First-principles data

Crystal, System, Theory, Remark, Molecular adsorption energy (negative if bound) [eV]
amorphous SiO₂ surface bearing 4.1 OH groups per nm², "MoO2Cl2 adsorbed on a full inhibitor layer of butyltrihydroxysilane (bound by Si(nBu)(OH)3 + H* → SiC4H11O2* + H2O; 2.8 per nm²), less one molecule per cell,, A = 1.45 nm² per cell", r2SCAN+rVV10, not checked against measurements; one patch of a glass that a learned potential made; the slab has a lower form, -1.05